DFT results

Crystal; Space group; experiment; Functional; Remark; Result
Al4As2InSb3; #119; -; PET-OMAD-S (machine-learned potential); -; "VRH shear modulus G 28.83 GPa; E_VRH 73.42 GPa; C11 98.78 GPa; C12 22.37 GPa; C13 40.93 GPa; C33 79.63 GPa"
CdZn2SSe2; Cm; -; Stillinger-Weber (force field); -; "VRH shear modulus G 33.41 GPa; E_VRH 86.50 GPa; Poisson's ratio (Hill) 0.294; longitudinal sound speed in the polycrystalline material 4.727 km s⁻¹; polycrystalline shear wave velocity 2.551 km s⁻¹; Debye temperature Θ_D from the average sound velocity 296.6 K"
Al4CuGa2La; #123; -; PET-MAD-S 1.6 (machine-learned potential); -; "VRH shear modulus G 49.18 GPa; E_VRH 122.8 GPa; C11 142.2 GPa; C12 33.95 GPa; C13 60.00 GPa; C33 145.8 GPa"
K2PtSSe; #15; -; GGA-PBEsol; -; "VRH shear modulus G 17.20 GPa; E_VRH 44.30 GPa; Γ-point frequency of the computational cell's topmost phonon branch 316.3 cm⁻¹; ΔE_mix vs. Immm K2PtSe2 and Immm K2PtS2 7.335 meV atom⁻¹; Poisson's ratio (Hill) 0.288; longitudinal sound speed in the polycrystalline material 3.369 km s⁻¹"
magnesium orthogermanate; #121; Mg2GeO4 (spinel, Fd-3m): shear modulus 110 GPa (single crystal, 298 K); rigid-ion Morse (force field); doubtful: it relaxed to a cell whose proportions differ from the given one's by over 8%; "VRH shear modulus G 20.13 GPa; E_VRH 55.97 GPa; C11 86.89 GPa; C12 77.00 GPa; C13 87.95 GPa; C33 120.4 GPa"
Al3AsGaSb3; #6; -; GGA-PBEsol; -; "VRH shear modulus G 30.95 GPa; E_VRH 78.49 GPa; Poisson's ratio (Hill) 0.268; theoretical Vickers hardness (H_v, empirical model) 4.674 GPa; longitudinal sound speed in the polycrystalline material 4.681 km s⁻¹"
CaHfO7Si2; #5; -; GGA-PBEsol; -; "VRH shear modulus G 64.15 GPa; E_VRH 167.7 GPa; Poisson's ratio (Hill) 0.307; longitudinal sound speed in the polycrystalline material 6.963 km s⁻¹; polycrystalline shear wave velocity 3.674 km s⁻¹"
Pb5SSe4; #139; -; MACE-MPA-0 (machine-learned potential); -; "VRH shear modulus G 22.11 GPa; E_VRH 56.89 GPa; C11 72.02 GPa; C12 43.48 GPa; C13 17.36 GPa; C33 99.36 GPa"
MgLa2GeO6; C2/m; -; MACE-MPA-0 (machine-learned potential); -; "VRH shear modulus G 66.15 GPa; E_VRH 172.9 GPa; Poisson's ratio (Hill) 0.307; longitudinal sound speed in the polycrystalline material 6.058 km s⁻¹; polycrystalline shear wave velocity 3.195 km s⁻¹; Debye temperature Θ_D from the average sound velocity 463.7 K"
Ge2HfSi6Ti2Zr; #5; -; PET-MAD-S 1.6 (machine-learned potential); -; "VRH shear modulus G 85.12 GPa; E_VRH 207.0 GPa; Γ-point frequency of the computational cell's topmost phonon branch 378.7 cm⁻¹; ΔE_mix vs. C2 HfTiGeSi3 and C2 ZrTiGeSi3 -0.267 meV atom⁻¹; Poisson's ratio (Hill) 0.216; longitudinal sound speed in the polycrystalline material 6.255 km s⁻¹"
CMgTi2; #166; -; PET-OMAD-S (machine-learned potential); -; "VRH shear modulus G 59.56 GPa; E_VRH 146.8 GPa; C11 244.2 GPa; C12 44.19 GPa; C13 28.70 GPa; C33 153.5 GPa"
GeIr; #198; -; PET-MAD-S 1.6 (machine-learned potential); -; "VRH shear modulus G 59.24 GPa; E_VRH 160.8 GPa; C11 259.6 GPa; C12 152.5 GPa; C44 63.37 GPa; Poisson's ratio (Hill) 0.358"